Computed values

| Crystal | Space group | Theory | Formation enthalpy [eV atom⁻¹] | expt. |
|---|---|---|---|---|
| CaLaPdGa | Amm2 | r2SCAN | -0.68 | - |
| rhombohedral Li2Mg3S4 | R-3m | r2SCAN | -1.60 | - |
| SmMg2Si2 | P4/mmm | r2SCAN | -0.47 | - |
| rhombohedral Mg3V2O8 | R-3m | r2SCAN | -2.82 | - |
| orthorhombic CaAgSi | Imm2 | r2SCAN | -0.44 | - |
| orthorhombic CsH | Cmcm | r2SCAN+rVV10 | -0.28 | CsH (rock-salt, Fm-3m): formation enthalpy -54.2 kJ/mol, or -0.281 eV/atom (298 K) |
| monoclinic RhTeI | C2/m | r2SCAN+rVV10 | -0.42 | - |
| CsCl-type LuRh | - | r2SCAN+rVV10 | -1.02 | - |
| La2AlGe | I-4m2 | PBE | -0.63 | - |
| rhombohedral Sr4CdRe2O12 | R-3 | r2SCAN | -2.44 | - |
| monoclinic TlBi(AsO4)2 | Pm | r2SCAN+rVV10 | -1.28 | - |
| tetragonal BaScSb | I4/mmm | PBE | -0.81 | - |